With r2SCAN, we obtain for HfLa2O5 [Pnma] an average Bader charge of La of 2.17 e, an average Bader charge of Hf of 2.59 e and an average Bader charge of O of -1.38 e.

With r2SCAN, we obtain for B4Nb2Ta [Immm] an average Bader charge of Ta of 1.56 e, an average Bader charge of Nb of 1.07 e and an average Bader charge of B of -0.93 e.